Q: What does HSE06 give for a missing N atom adjacent to Si on the B site (v_N–Si_B) in cubic BN (charge +1, spin 1/2, about Cs symmetry, nucleus: B with 4 N at 1.55 to 1.56 Å, 2.47 Å from the atom with the most spin, mean of 2 alike) (remark: in a test radical the isotropic part was over 25% off the all-electron value)?
A: The ¹¹B Fermi contact term A_iso is 11.4 MHz and the b(¹¹B) (A∥ = a + 2b) is 1.76 MHz.